Simulation summary

Formula, Symmetry, Functional, Result
K2ReO4, "C2/m, No. 12", DFT-r2SCAN, average atomic basin volume of potassium from Bader analysis 19.7 Å³; average atomic basin volume of rhenium from Bader analysis 14.5 Å³; average atomic basin volume of oxygen from Bader analysis 18.3 Å³
CoNi5Cu2, "I4/mmm, No. 139", DFT-r2SCAN, average atomic basin volume of cobalt from Bader analysis 10.2 Å³; average atomic basin volume of nickel from Bader analysis 10.8 Å³; average atomic basin volume of copper from Bader analysis 11.0 Å³